| compound | system | functional | remark | pristine-wall migration barrier for the same area of wall [eV] |
|---|---|---|---|---|
| N in place of O at the 180° domain wall on (11-20) in R3c LiNbO3 | the Y wall, charge -1, defect at (0.25, 0.625, 0.875) of the non-polar parent's rhombohedral cell, one defect per 82 Å² of wall | r2SCAN on r2SCAN+rVV10 geometries | not checked against measurements | 0.214 |